{"formula": "Sc4AuAg2Cd", "sg": "R-3m", "case": "+1% uniaxial strain along [0001]", "xc": "HSE06 hybrid DFT", "D(E) averaged from about 0.2 eV below to about 0.2 eV above EF [states/eV per atom]": 0.540}
{"formula": "MgVBr6", "sg": "R-3", "case": "+3% biaxial strain in the (0001) plane", "xc": "r2SCAN meta-GGA", "D(E) averaged from about 0.2 eV below to about 0.2 eV above EF [states/eV per atom]": 0.542, "electron spin polarization in an energy window around EF [%]": 99.51, "largest local spin magnetic moment μ_spin [Bohr magnetons]": 1.413, "energy difference ΔE with respect to the unstrained lattice [meV atom⁻¹]": 6.540, "direction-averaged in-plane stress σip (positive for tension) [GPa]": 1.223}
{"formula": "hexagonal Hf6SnBi2", "sg": "P-62m", "xc": "HISS", "D(E) averaged from about 0.2 eV below to about 0.2 eV above EF [states/eV per atom]": 0.274}
{"formula": "La2Ir5PtCd", "sg": "Cm", "case": "at 10 GPa", "xc": "vdW-DF-cx", "D(E) averaged from about 0.2 eV below to about 0.2 eV above EF [states/eV per atom]": 0.887}
{"formula": "orthorhombic Si2C3", "sg": "Imma", "case": "(010) in-plane biaxial strain of +1.6%", "xc": "GFN1-xTB (tight binding)", "remark": "doubtful: the k-mesh, or the interpolation on it, may be too coarse", "D(E) averaged from about 0.2 eV below to about 0.2 eV above EF [states/eV per atom]": 0.212}
{"formula": "tetragonal CaFe2B2", "sg": "I4/mmm", "case": "at 2 gigapascals", "xc": "DFT-LDA", "D(E) averaged from about 0.2 eV below to about 0.2 eV above EF [states/eV per atom]": 0.729, "electron spin polarization in an energy window around EF [%]": -24.51, "largest local spin magnetic moment μ_spin [Bohr magnetons]": 0.681}
{"formula": "tetragonal W3Ag2Ni", "sg": "P4/mmm", "xc": "HSE03", "D(E) averaged from about 0.2 eV below to about 0.2 eV above EF [states/eV per atom]": 0.637, "GH [GPa]": 68.25, "Young's modulus (Voigt–Reuss–Hill average) [GPa]": 185.7, "single-crystal elastic constant C11 [GPa]": 441.2, "single-crystal elastic constant C12 [GPa]": 119.0, "single-crystal elastic constant C13 [GPa]": 150.2}
{"formula": "tetragonal ordered Pd4Se0.5S0.5", "sg": "P-4", "case": "ε_[100] = +1.6%, uniaxial", "xc": "GGA-PBEsol", "D(E) averaged from about 0.2 eV below to about 0.2 eV above EF [states/eV per atom]": 0.489, "energy difference ΔE with respect to the unstrained lattice [meV atom⁻¹]": 1.642, "uniaxial stress σ (positive in tension) [GPa]": 2.175}